| Compound | System | Method | Remark | Result |
|---|---|---|---|---|
| H₂PO₄⁻-assisted hydrolysis of the Si–O bond in Si(OSiH₃)₂(OH)-OSiH₃ (SiO₂ cluster model) in aqueous solution | associative pathway, 3 additional explicit waters, etchant concentration 1 mol/L | ωB97M-V/SMD//B3LYP-D4 | this method missed its lab check | electronic energy of the reactant complex relative to the separated reactants -43.2 kJ/mol; electronic energy of the first transition state relative to the separated reactants (Si-O forms) -11.9 kJ/mol; electronic energy of the first intermediate relative to the separated reactants (adduct) -19.9 kJ/mol; electronic energy of the second transition state relative to the separated reactants (H transfer) -10.8 kJ/mol; electronic energy of the second intermediate relative to the separated reactants (adduct) -20.3 kJ/mol; electronic energy of the third transition state relative to the separated reactants (H transfer) -11.2 kJ/mol |
| aqueous cleavage of the Sn-O bond of Sn(OH)3-OGa(OH)2(H2O) (a cluster model of an oxide of In, Ga, Zn or Sn, such as IGZO or ITO) by H3PO4 | extra explicit waters: 3, etchant: 1 M, path: new group binds to the metal first | ωB97M-V/SMD//B3LYP-D4 | this method missed its lab check; includes the metal's uptake of water; the metal may hold too few waters; forms with a further bridge, which can be much lower, were left out | electronic energy of the reactant complex relative to the separated reactants -124.3 kJ/mol; electronic energy of the first transition state relative to the separated reactants (Sn-O forms) -131.2 kJ/mol; electronic energy of the first intermediate relative to the separated reactants (with the bond whole and a new group other than water on the metal) -149.2 kJ/mol; electronic energy of the second transition state relative to the separated reactants (2 H transfers) -141.3 kJ/mol; electronic energy of the second intermediate relative to the separated reactants (with the bond whole and a new group other than water on the metal) -178.5 kJ/mol; electronic energy of the third transition state relative to the separated reactants (Sn-O forms) -149.0 kJ/mol |
| NH₂O⁻-mediated Si–N bond breaking in the Si(NH₂)₃-NH₂ cluster model of silicon nitride in water | associative pathway, 3 additional explicit waters, etchant concentration 1 mol/L | ωB97M-V/SMD//B3LYP-D4 | this method missed its lab check | electronic energy of the reactant complex relative to the separated reactants -37.3 kJ/mol; electronic energy of the first transition state relative to the separated reactants (Si-O forms) -10.2 kJ/mol; electronic energy of the first intermediate relative to the separated reactants (adduct) -35.0 kJ/mol; electronic energy of the second transition state relative to the separated reactants (H transfer) -28.1 kJ/mol; electronic energy of the second intermediate relative to the separated reactants (adduct) -49.3 kJ/mol; electronic energy of the third transition state relative to the separated reactants (Si-N breaks) -26.1 kJ/mol |
| the aqueous cleavage of the Si-O bond of Si(OH)3-OPO(OH)2 (a cluster model of phosphosilicate glass) by HF2⁻ | 3 further explicit waters, etchant at 1 mol/L, associative path | ωB97M-V/SMD//B3LYP-D4 | this method missed its lab check | electronic energy of the reactant complex relative to the separated reactants -90.0 kJ/mol; electronic energy of the first transition state relative to the separated reactants (Si-F forms and 2 H transfers) -67.8 kJ/mol; electronic energy of the intermediate relative to the separated reactants (adduct) -112.7 kJ/mol; electronic energy of the second transition state relative to the separated reactants (Si-O breaks) -89.9 kJ/mol; electronic energy of the product complex relative to the separated reactants -116.6 kJ/mol |